According to CHGNet 0.3.0 (machine-learned potential), NiSi2 in Fm-3m (+3% biaxial strain in the (111) plane, other dimensions held) has an energy relative to the unstrained cell of 12.28 meV/atom and a mean in-plane stress, positive in tension of 6.441 GPa.

At the PET-MAD-S 1.6 (machine-learned potential) level, Ta5W3 in P2/m shows a shear modulus (Hill average) of 55.63 GPa, a Young's modulus (Hill average) of 150.5 GPa, a Poisson's ratio (Hill average) of 0.352, a longitudinal speed of sound in a polycrystal of 3.722 km/s, a transverse speed of sound in a polycrystal of 1.776 km/s and an elastic Debye temperature of 230.7 K.